Computed values

Task: estimate the SCAN result for TlNb4O5F (P4/mmm).
Answer: electronic density of states near the Fermi level (within about 0.4 eV) 0.203 states/eV per atom

Q: What does SCAN give for tetragonal Tl2Ba2CuO6 (biaxial ε_∥ = +1.5%, (100) plane) (remark: doubtful)?
A: The electronic density of states near the Fermi level (within about 0.4 eV) is 0.111 states/eV per atom.

Q: What does PBE give for ScFe3Pt3P4 (Amm2, no. 38) (FM state)?
A: The electronic density of states near the Fermi level (within about 0.4 eV) is 0.528 states/eV per atom, the spin polarization ratio near the Fermi energy is -5.22 % and the maximum spin magnetic moment on a single atom is 0.804 μB.

Task: estimate the rev-vdW-DF2 result for Pt10Zn3Sn3 (Amm2, no. 38) (biaxial ε_∥ = +1.2%, (100) plane).
Answer: electronic density of states near the Fermi level (within about 0.4 eV) 0.312 states/eV per atom